crystal	system	functional	remark	result
N at the coincidence interface of Mo(110) with N-terminated WC-type TaN(0001)	one solute atom per 1.05 nm², matched at 15:14 surface cells, rotated by 0.4°, TaN strained by 1.4% and -0.7%	DFT-r2SCAN	not checked against measurements; an idealized interface, with no sites tried inside the TaN; the fracture surfaces are metastable	free-surface segregation energy from an interstitial site in bulk Mo (negative if bound), solute on the Mo fracture surface -2.63 eV
N-doped Σ5 (210)[001] symmetric tilt grain boundary of bcc Mo	one solute atom per 0.89 nm²	DFT-r2SCAN	not checked against measurements	free surface segregation energy E_seg (bulk Mo interstitial reference, most stable site on either fracture surface, exothermic negative) -3.16 eV
O segregant at the Ti-terminated Mo(110)/TiN(111) coincidence interface	one solute atom per 0.98 nm², matched at 14:13 surface cells, rotated by 0.8°, TiN strained by 0.2% and -2.7%	DFT-r2SCAN	not checked against measurements; an idealized interface, with no sites tried inside the TiN	ΔE_FS of an interstitial solute, bulk Mo site to TiN fracture surface (negative if bound) -5.41 eV
B segregated to the coincidence interface between Mo(110) and Si-terminated 3C-SiC(111)	one solute atom per 0.84 nm², matched at 6:5 surface cells, rotated by 19.5°, SiC strained by 2.3% and 0.2%	DFT-r2SCAN	not checked against measurements; an idealized interface, with no sites tried inside the SiC; includes a transfer of charge that parted faces wouldn't have	ΔE_FS of an interstitial solute, bulk Mo site to SiC fracture surface (negative if bound) -2.35 eV
H at the Mo(110)/α-Al2O3(0001) coincidence interface with Al-terminated α-Al2O3	one solute atom per 0.77 nm², matched at 11:4 surface cells, rotated by 7.1°, Al2O3 strained by 2.4% and -3.9%	DFT-r2SCAN	not checked against measurements; an idealized interface, with no sites tried inside the Al2O3; the cell's two interfaces act on each other across the thin layer	free-surface segregation energy from an interstitial site in bulk Mo (negative if bound), solute on the Mo fracture surface -1.45 eV